Simulation summary

| crystal | space group | system | theory | result |
|---|---|---|---|---|
| AgAlCaLi | F-43m | - | GGA-PBE | formation enthalpy -0.2 eV per atom |
| C2Si5Sn | Cm | +3% biaxial strain in (001), no Poisson relaxation | GFN1-xTB (tight binding) | near-Fermi-level density of states (DOS, window half-width ≈ 0.2 eV) 0.157 states/eV per atom; E_strained − E_unstrained 21.43 meV per atom; mean in-plane stress σ∥ (positive = tensile) 6.480 GPa |
| AgHgNaTe2 | P-4m2 | - | PBE+D3(BJ) | formation enthalpy -0.2 eV per atom |
| Cr2FeNRu | P4/mmm | under 4.5 GPa pressure | GGA-PBEsol | lattice parameter along the a axis 3.748 angstrom; length of lattice vector c 3.652 angstrom; density 8.899 g/cc; mean nearest-neighbor separation 2.003 angstrom; minimum distance from N to its nearest neighbors 1.826 angstrom; longest N–X distance (X = first-shell neighbor) 1.874 angstrom |